Simulation summary

With rev-vdW-DF2//r2SCAN+rVV10, we obtain for the reaction Hf(NMe2)4 → Hf(NMe2)3* + NMe2* (Hf(NMe2)4 = tetrakis(dimethylamido)hafnium) at a full inhibitor layer of diethyl sulfide (bound by Et2S → C2H5S* + C2H5*; 2.7 per nm²), less one molecule per cell, on bare tungsten(110) (supercell area of 1.48 nm²) (remark: not checked against measurements; the inhibitors move aside, over an unknown barrier) a reaction energy to the adsorbed products, relative to the separated reactants of -0.19 eV.
Calculations on an O atom (bonded to 1 Ga and 2 Zn; 3.25 Å from the defect) at an O vacancy holding one H (charge -1; as H on metal; the missing O was bonded to 1 In and 2 Ga; nearest metals Ga at 1.6 Å, In at 2.1 Å, Ga at 2.5 Å, Zn at 3.4 Å and In at 3.5 Å) in amorphous InGaZnO4 of low density (5.53 g/cm³) with r²SCAN (remark: not checked against measurements; a learned potential made the glass; metals trap two of the electrons, and in HSE06 such forms are almost never as stable as charge +1; includes a lasting rearrangement of the glass; without the cell's charged background, about 0.2 eV higher per unit of positive charge; with the core hole its sign may differ) yield an initial-state O 1s core-level binding energy shift relative to the O average in the defect-free film of -0.34 eV and an initial-state O 1s core-level binding energy shift relative to the same atom in the defect-free structure of -0.16 eV.
Calculations on the reaction MoBr* → Mo* + Br* on Mo/N-terminated β-Mo2N(001) with rev-vdW-DF2 (remark: this method puts whole depositions too far uphill) yield a ΔE of reaction with adsorbates at infinite separation of 0.19 eV.
With ωB97M-V//r2SCAN+rVV10, we obtain for the reaction Al* + 3 F* + Zn(C2H5)2(g) → Al vacancy + AlF2(C2H5)(g) + ZnF(C2H5)(g) at a top Al atom (originally bonded to 5 F) on fivefold-coordinated site on the α-AlF3 (01-12) surface (cell area 1.92 nm²) (remark: r2SCAN+rVV10 missed its lab check on which materials etch) an energy of the overall reaction per atom removed of 6.00 eV.
Calculations on gaseous RuF2(OH) (name: difluoro(hydroxo)ruthenium) with ωB97M-V without VV10//ωB97X-D3(BJ) (remark: not checked against measurements) yield a mean static electronic polarizability volume α′ of 6.03 Å^3.
With r2SCAN+rVV10, we obtain for tetragonal (P42/nmc) HfO2 doped with Sn on 6.25% of the cation sites, plus uncompensated vacancies on 3.12% of the O sites (unstressed, disorder represented by a single Hf30Sn2O62 quasirandom cell) (remark: this method missed its lab check) an E − E_Pca2_1 of 47.9 meV per formula unit.
With r2SCAN+rVV10, we obtain for orthorhombic Pca2_1 ZrO2 with Gd and Ga on 3.12% and 3.12% of the cation sites and compensating V_O on 1.56% of the O sites (zero stress, single Zr30GdGaO63 SQS, homogeneous polarization switching via the tetragonal phase) a mean anion–cation relative displacement of 0.452 Å and an effective charge per anion over the polarisation reversal path of -1.99 e.
With PBEsol on HSE06 geometries, we obtain for interstitial C next to interstitial O in 4H-SiC [P63mc] (4H polytype, charge -1, spin 1/2, about Cs symmetry, nucleus: Si with 4 C at 1.82 to 1.93 Å and 1 O at 1.93 Å, 1.82 Å from the atom with the most spin) a ∫(ρ↑ − ρ↓) dV over the atom's Voronoi cell of 0.027 electrons.
Calculations on an adlayer of HCOO on Ni(111) (0.85 nm² cell) with RPBE//rev-vdW-DF2 (remark: not checked against measurements; a forced packing, past saturation) yield a mean formation energy per adsorbate at 10.6 per nm², referenced to H2O(g), CH4(g) and H2(g) of 3.12 eV.
Calculations on zinc blende ZnO with uncompensated vacancies on 6.25% of the O sites (Zn48O45 supercell, zero stress) with GGA-PBEsol (remark: not checked against measurements) yield a cell parameter a of 4.503 Å.
Calculations on an In atom (neighbours O at 2.07, 2.07, 2.16, 2.29 and 2.29 Å; nearest metal Ga at 3.01 Å; 2.13 Å from the defect) at an O vacancy (charge +1; the missing O was bonded to 2 In and 1 Ga; nearest metals Ga at 1.8 Å, In at 2.1 Å, In at 2.7 Å, In at 2.9 Å and In at 3.7 Å) in amorphous In-Ga-O with In:Ga = 3:1 with LAK on r2SCAN geometries (remark: not checked against measurements; a learned potential made the glass; the isotropic part lacks core polarization; this form is never the stable one in HSE06) yield an isotropic hyperfine parameter a for In-115 of 257 MHz, a principal hyperfine parameter Aii of ¹¹⁵In (smallest in magnitude) of 228 MHz, a principal value of A(¹¹⁵In) with the second-largest magnitude of 232 MHz and a principal ¹¹⁵In hyperfine coupling constant of greatest magnitude of 311 MHz.
Calculations on the dissociation step EtC5H5(ad) → EtC5H4(ad) + H(ad) on the Rh(211) facet (EtCpH: 1-ethylcyclopentadiene) with harmonic transition-state theory on rev-vdW-DF2 (remark: this method missed its lab check on barriers) yield a base-10 logarithm of the forward reaction rate constant in s⁻¹ at 200 °C of 8.4, a base-10 logarithm of the forward reaction rate constant in s⁻¹ at 300 °C of 9.2, a base-10 logarithm of the forward reaction rate constant in s⁻¹ at 400 °C of 9.8, a log10(k_rev/s⁻¹) at 300 °C, per site at unit coverages of 5.2 and a base-10 logarithm of the reactive sticking coefficient at 300 °C of 0.0.
With LDA, we obtain for polar orthorhombic (Pca21) ZrO2 with La on 3.12% of the cation sites and Nb on 3.12% of the cation sites (unstressed, disorder represented by a single Zr30LaNbO64 quasirandom cell) a one third of the trace of the static dielectric tensor at fixed strain of 25.7, a static dielectric constant along the long a axis at fixed strain of 22.1, an εb at fixed strain (static) of 28.0 and a static dielectric constant parallel to the polarization axis c at constant strain of 26.9.
Calculations on a suspended 6-cation-layer-thick membrane cut parallel to the (010) plane of polar orthorhombic HfO2 (Pmn2_1) (3.4 x 5.1 x 3.8 Å reference cell for hkl, uncovered surfaces) with one-shot HSE06 on r2SCAN+rVV10 orbitals and geometries (remark: not checked against measurements; the k-mesh can miss a band edge) yield an ionisation energy (mean of both faces) of 9.02 eV, a χ (mean of both faces) of 3.05 eV and a theoretical electronic band gap (counting any surface states) of 5.96 eV.
With PBEsol on r2SCAN geometries, we obtain for the (111) coherent twin boundary in BN [F-43m, no. 216] (rotational twin, n-type, carrier concentration 10×10^20 cm^-3) (remark: not checked against measurements) a planar fault energy of 121 mJ/m².
Calculations on a Ga atom (neighbours O at 1.86, 1.89 and 1.93 Å; nearest metal Zn at 2.80 Å; 1.69 Å from the defect) with the most spin in its sphere at an O vacancy (charge +1; the missing O was bonded to 3 Ga; nearest metals Ga at 1.7 Å, Ga at 2.4 Å, Zn at 3.3 Å, Zn at 3.4 Å and Ga at 3.5 Å) in amorphous Ga-Zn-O with Ga:Zn = 2:1 with HSE06 on r2SCAN geometries (remark: not checked against measurements; a learned potential made the glass; this method's Ga and In couplings were 30 to 70% too small in two measured radicals; the isotropic part lacks core polarization; this form is never the stable one in HSE06) yield an A_iso(⁶⁹Ga) of 3310 MHz, a smallest-magnitude principal value of the ⁶⁹Ga hyperfine tensor of 3231 MHz, a principal ⁶⁹Ga hyperfine coupling constant of intermediate magnitude of 3234 MHz and a largest-magnitude principal value of the ⁶⁹Ga hyperfine tensor of 3465 MHz.
With transition-state theory on r2SCAN+rVV10, we obtain for the reaction O-H* + HfCpCl3 → O-Hf(C5H5)Cl2* + HCl (HfCpCl3 = trichloro(cyclopentadienyl)hafnium) at a full inhibitor layer of acetic acid (bound by AcOH + OH* → C2H3O2* + H2O; 3.4 per nm²), less one molecule per cell, on amorphous SiO2 with 4.1×10¹⁴ OH/cm² (cell footprint 1.45 nm², gas pressure set to 10 Pa) (remark: not checked against measurements; one patch of a glass that a learned potential made; the slab has a lower form; with estimated vibrations) a lg(r_net / s⁻¹) per site, competing pathways excluded, T = 150 °C of 2.1, a lg(r_net / s⁻¹) per site, competing pathways excluded, T = 250 °C of 1.5 and a lg(r_net / s⁻¹) per site, competing pathways excluded, T = 350 °C of 1.2.
Calculations on a C atom (bonded to 3 H and N; one of 6 alike) of intact adsorbed SiH(NMe2)3 on 0.25 ML O(hcp)/Ru(0001)-(2×2) (0.99 nm⁻² coverage) with r2SCAN on r2SCAN+rVV10 geometries (remark: at best metastable, as a reacted form is lower) yield a ground-state Bader charge of C of 0.38 e and a range of initial-state C 1s core-level shifts among like atoms (max − min) of 0.30 eV.
With r2SCAN+rVV10, we obtain for the reaction Si-O + HCl → Si-Cl + H-O of one molecule with one Si-O bond in amorphous organosilicate dielectric (SiCOH) with a CH2 bridge fraction of 0.25 (model composition Si32C16O48H32) (at one 1.63 Å bond selected for a low product energy, attacked Si coordinated by 3 O and 1 C, leaving O by 2 Si, Si–O–Si angle 148°) (remark: not checked against measurements; the glass is a bond-switching model) an energy of the unreacted molecule adjacent to the bond vs. the isolated molecule and guest-free glass of -0.16 eV.
Calculations on an O atom (bonded to 4 Ga; 3.14 Å from the defect) at interstitial H (charge -1; as a hydroxyl; nearest metals Ga at 2.6 Å, Ga at 2.6 Å, Ga at 2.8 Å, Ga at 2.8 Å and Ga at 2.9 Å) in Ga2O3 with an amorphous structure with r²SCAN (remark: such values missed their lab check; a learned potential made the glass; metals trap two of the electrons, and in HSE06 such forms are almost never as stable as charge +1) yield a NQCC C_Q for ¹⁷O of 2.77 MHz and a quadrupolar asymmetry parameter ηQ of 0.87.
Calculations on one H2O molecule in silicon (amorphous, hydrogenated, 10 at.% H, cell formula H12Si108) (at one cell's bottleneck, in a ring of 10 Si atoms, centred 1.96 Å from the nearest atom of the undisturbed glass, closest contact O to Si 1.94 Å, at the transition state) with r2SCAN+rVV10 (remark: a learned potential made the glass; bonds of the glass change; for the intact gas, which may also react with the glass; the gas is partly an ion, which semilocal DFT favours; a lower path may be missing) yield a highest harmonic frequency of the guest (host atoms fixed) of 2960 1/cm, a rigid-host harmonic frequency ω of guest mode 2 (in descending order of frequency) of 2560 1/cm, a 3rd highest harmonic frequency of the guest (host atoms fixed) of 1390 1/cm, a 4th largest harmonic wavenumber of the guest species with the host immobilized of 730 1/cm, a 5th largest harmonic wavenumber of the guest species with the host immobilized of 650 1/cm and a 6th largest harmonic wavenumber of the guest species with the host immobilized of 400 1/cm.
Calculations on the reaction Ti-O + H2O → Ti-OH + H-O of one molecule with one Ti-O bond in amorphous-phase TiO2 (at a typical 1.92 Å bond making Ti–O–Ti angles of 97° and 155°, target Ti bonded to 6 O, leaving O to 3 Ti) with r2SCAN on r2SCAN+rVV10 geometries (remark: not checked against measurements; a learned potential made the glass; other bonds change too; the search is unsure in glasses with a metal) yield an energy of the unreacted molecule adjacent to the bond vs. the isolated molecule and guest-free glass of 0.63 eV.
Calculations on the reaction [C7H5O2]* + Ru(EtCp)2 → EtCp* + [C7H5O2]Ru(EtCp) (Ru(EtCp)2 = bis(ethylcyclopentadienyl)ruthenium) at a full inhibitor layer of benzoic acid (bound by PhCOOH + NH2* → C7H5O2* + NH3; 4.3 per nm²), less one molecule per cell, on a-Si3N4 surface bearing 4.3 NH2 groups and 4.3 NH groups per nm² (cell footprint 1.16 nm², gas pressure set to 10 Pa) with transition-state theory on HSE06-D3(BJ)//r2SCAN+rVV10 (remark: not checked against measurements; from a constrained structure, not a true saddle; its edge-sharing tetrahedra may be unusually reactive; one patch of a glass that a learned potential made; the final products' energy is unknown; the slab has a lower form; with estimated vibrations) yield a lg(r_net / s⁻¹) per site, competing pathways excluded, T = 150 °C of -78.3, a lg(r_net / s⁻¹) per site, competing pathways excluded, T = 250 °C of -63.7 and a lg(r_net / s⁻¹) per site, competing pathways excluded, T = 350 °C of -53.6.
Calculations on the gas-phase reaction InCl2(NHEt) → InCl2(NH2) + C2H4 with CCSD(T)//PBE0-D3(BJ) (remark: not checked against measurements) yield an enthalpy of reaction at 298 K of 62.5 kJ mol⁻¹.